Computed values

Formula  System  Theory  net atomic charge of cobalt from intrinsic atomic orbitals [e]  Mean intrinsic atomic orbital charge per ethylenediamine ligand [e]  IAO charge on the most positive H [e]  Integrated spin density on Co
[Co(C₂H₈N₂)₃]²⁺ in aqueous solution  octahedral, quartet, ligand bound by 6 amine N; ligand, in any protonation state: ethylenediamine  ωB97M-V/SMD//B3LYP-D4 with no outer waters  1.32  0.23  0.322  2.74